Computed values

Within transition-state theory on rev-vdW-DF2//r²SCAN+rVV10, the reaction N-H* + N-Al(NH2)2* → (N)2Al(NH2)* + NH3 (condensation; following N-H* + AlMe3 → N-AlMe2* + CH4 and then N-AlMe2* + NH3 → N-AlMe(NH2)* + CH4 and then N-AlMe(NH2)* + NH3 → N-Al(NH2)2* + CH4; the grafted Al is bonded to one N and two NH2 of the surface) on β-Si3N4(0001) with NH2 at 6.0 × 10¹⁴ cm⁻² and NH at 6.0 × 10¹⁴ cm⁻² (slab area 1.50 nm² per cell) (remark: not checked against measurements; the products lie above the transition state) is found to have a decimal log of the per-second rate constant for surmounting the reaction barrier at 100 °C of 7.1, a decimal log of the per-second rate constant for surmounting the reaction barrier at 200 °C of 8.3, a decimal log of the per-second rate constant for surmounting the reaction barrier at 300 °C of 9.1 and a decimal log of the per-second rate constant for surmounting the reaction barrier at 400 °C of 9.7.
Cu substituting for Ru at the Σ5 (210)[001] symmetric tilt grain boundary in CsCl-type RuAl (0.84 solute atoms per nm²) was studied in r²SCAN + Landauer transport (remark: this method missed its lab check on pure metals' clean boundaries; the solute hardly binds there; the solute's site lies off the boundary plane; may not be converged), where its ΔRA relative to the clean boundary equals 0.12 fΩ m², its area-normalized resistance equals 1.93 fΩ m², its average reflection probability R equals 72.1 % and its conductance per area from the Landauer formula equals 0.3731 ×10¹⁵ S/m².